First-principles data

formula, space group, method, result
CsKBiF6, P-31c, r2SCAN shifted to the HSE06 gap, index of refraction at 589 nm for light polarized perpendicular to the c-axis 1.49; real part of the refractive index for E ∥ c at 589 nm 1.48
LiYPaS₄ (lithium yttrium protactinium sulfide), Imma, r2SCAN+rVV10 shifted to the HSE06 gap, refractive index along the a axis at 589 nm 2.10; refractive index along the b axis at 589 nm 2.47; real part of the refractive index for E ∥ c at 589 nm 2.37
Lu₂Cu(SO₄)₂(TeO₃)₂, P-1, r2SCAN shifted to the HSE06 gap, RI at 589 nm (29° from the c axis) 1.70; refractive index at 589 nm for light polarized at 50° to a 1.78; refractive index at 589 nm for light polarized at 40° to a 1.80
Ca₃Mg₂Cu₂P₄ (calcium magnesium copper phosphide), P-3m1, r2SCAN shifted to the HSE06 gap, index of refraction at 589 nm for light polarized perpendicular to the c-axis 3.68; real part of the refractive index for E ∥ c at 589 nm 3.30
Ra₂GdCu₂CoO₇, Pmmm, r2SCAN+U shifted to the HSE06 gap, refractive index along the a axis at 589 nm 3.15; refractive index along the b axis at 589 nm 3.52; real part of the refractive index for E ∥ c at 589 nm 2.55
LaTa₃O₉ (lanthanum tantalum oxide), P2₁/m, r2SCAN shifted to the HSE06 gap, RI at 589 nm (14° from the c axis) 2.10; refractive index at 589 nm for light polarized at 16° to a 2.19; refractive index along the b axis at 589 nm 2.23
P₂NHF₄, P2₁/c, r2SCAN+rVV10 shifted to the HSE06 gap, refractive index at 589 nm for light polarized at 49° to a 1.56; refractive index along the b axis at 589 nm 1.59; RI at 589 nm (18° from the c axis) 1.66
phenakite-type BeP₂N₄, -, r2SCAN shifted to the HSE06 gap, index of refraction at 589 nm for light polarized perpendicular to the c-axis 2.03; real part of the refractive index for E ∥ c at 589 nm 2.05
C18H20Br2N4O6, P-1, r2SCAN+rVV10 shifted to the HSE06 gap, refractive index at 589 nm for light polarized at 53° to a 1.51; refractive index at 589 nm for light polarized at 37° to a 1.81; refractive index at 589 nm in a direction 24° from the b axis 2.01
Tl₂UCl₆ (thallium uranium chloride), P2₁/c, r2SCAN+U shifted to the HSE06 gap, refractive index at 589 nm for light polarized at 26° to a 1.84; RI at 589 nm (60° from the c axis) 1.85; refractive index along the b axis at 589 nm 1.86
TlPt2Se3, P-3m1, r2SCAN shifted to the HSE06 gap, index of refraction at 589 nm for light polarized perpendicular to the c-axis 4.74; real part of the refractive index for E ∥ c at 589 nm 2.96
Tl₂LaNpS₄ (thallium lanthanum neptunium sulfide), P2/m, r2SCAN+rVV10 shifted to the HSE06 gap, RI at 589 nm (8° from the c axis) 2.72; refractive index along the b axis at 589 nm 2.85; refractive index nearly perpendicular to (100) at a wavelength of 589 nm 2.98
MnInPuCl₆ (manganese indium plutonium chloride), P-31c, r2SCAN+U+rVV10 shifted to the HSE06 gap, index of refraction at 589 nm for light polarized perpendicular to the c-axis 1.83; real part of the refractive index for E ∥ c at 589 nm 1.80
CsAgTeS₃, P2₁/c, r2SCAN+rVV10 shifted to the HSE06 gap, n(589 nm) for E ⊥ bc 2.27; real part of the refractive index for E ∥ c at 589 nm 2.60; refractive index along the b axis at 589 nm 2.62
SnV₃O₈ (tin vanadium oxide), Cm, r2SCAN+U shifted to the HSE06 gap, RI at 589 nm (7° from the c axis) 2.15; refractive index along the b axis at 589 nm 2.22; refractive index nearly perpendicular to (100) at a wavelength of 589 nm 2.80
NaInP₂S₆, Fdd2, r2SCAN+rVV10 shifted to the HSE06 gap, refractive index along the a axis at 589 nm 2.19; refractive index along the b axis at 589 nm 2.25; real part of the refractive index for E ∥ c at 589 nm 2.38
Rb₂SmHoTe₄ (rubidium samarium holmium telluride), P2/m, r2SCAN+rVV10 shifted to the HSE06 gap, index of refraction at 589 nm for light polarized perpendicular to the ab-plane 2.59; refractive index along the a axis at 589 nm 2.90; refractive index along the b axis at 589 nm 2.90
NaPdAuO₄ (sodium palladium gold oxide), Imma, r2SCAN shifted to the HSE06 gap, refractive index along the a axis at 589 nm 2.95; refractive index along the b axis at 589 nm 2.78; real part of the refractive index for E ∥ c at 589 nm 2.43
NdHoH₂Cl₄, P-6m2, r2SCAN+rVV10 shifted to the HSE06 gap, index of refraction at 589 nm for light polarized perpendicular to the c-axis 2.05; real part of the refractive index for E ∥ c at 589 nm 1.90
LiAm3TaO6, R-3c, r2SCAN shifted to the HSE06 gap, index of refraction at 589 nm for light polarized perpendicular to the c-axis 3.42; real part of the refractive index for E ∥ c at 589 nm 3.34
Pb₄SeBr₆, Imm2, r2SCAN+rVV10 shifted to the HSE06 gap, refractive index along the a axis at 589 nm 2.72; refractive index along the b axis at 589 nm 2.65; real part of the refractive index for E ∥ c at 589 nm 2.69
Bi₂SbS₄I, C2/m, r2SCAN+rVV10 shifted to the HSE06 gap, RI at 589 nm (11° from the c axis) 4.06; refractive index along the b axis at 589 nm 4.88; refractive index at 589 nm for light polarized at 13° to a 4.86
Rb3Ca2PuO6, C2/m, r2SCAN shifted to the HSE06 gap, index of refraction at 589 nm for light polarized perpendicular to the ab-plane 1.82; refractive index along the a axis at 589 nm 1.88; refractive index along the b axis at 589 nm 1.88
Cu₄Hf₇S₁₆ (copper hafnium sulfide), R3m, r2SCAN shifted to the HSE06 gap, index of refraction at 589 nm for light polarized perpendicular to the c-axis 3.43; real part of the refractive index for E ∥ c at 589 nm 3.40
HgNpCl₅ (mercury neptunium chloride), P-1, r2SCAN+rVV10 shifted to the HSE06 gap, refractive index at 589 nm for light polarized at 42° to a 1.94; refractive index at 589 nm in a direction 32° from the b axis 2.01; RI at 589 nm (45° from the c axis) 2.08
C₁₁H₉N₅S, P-1, r2SCAN+rVV10 shifted to the HSE06 gap, refractive index at 589 nm for light polarized at 6° to a 1.58; refractive index at 589 nm in a direction 39° from the b axis 2.01; RI at 589 nm (35° from the c axis) 2.46
Na3RuBr7, Cm, r2SCAN+rVV10 shifted to the HSE06 gap, refractive index at 589 nm for light polarized at 37° to a 2.13; refractive index along the b axis at 589 nm 2.26; RI at 589 nm (42° from the c axis) 2.32
Mg(OH)Cl, P63mc, r2SCAN+rVV10 shifted to the HSE06 gap, index of refraction at 589 nm for light polarized perpendicular to the c-axis 1.70; real part of the refractive index for E ∥ c at 589 nm 1.72
Cs3La2DyTe6, C2/m, r2SCAN+rVV10 shifted to the HSE06 gap, index of refraction at 589 nm for light polarized perpendicular to the ab-plane 2.57; refractive index along the b axis at 589 nm 2.77; refractive index along the a axis at 589 nm 2.77
TlMnGe2Cl8, P-1, r2SCAN+U+rVV10 shifted to the HSE06 gap, RI at 589 nm (57° from the c axis) 1.83; RI at 589 nm (35° from the c axis) 1.97; refractive index at 589 nm for light polarized at 34° to a 2.04
K3HBrCl, P21/m, r2SCAN+rVV10 shifted to the HSE06 gap, index of refraction at 589 nm for light polarized perpendicular to the ab-plane 1.60; refractive index along the b axis at 589 nm 1.60; refractive index along the a axis at 589 nm 1.61
K2Pd3S4, Fddd, r2SCAN shifted to the HSE06 gap, refractive index along the a axis at 589 nm 2.87; refractive index along the b axis at 589 nm 2.85; real part of the refractive index for E ∥ c at 589 nm 3.22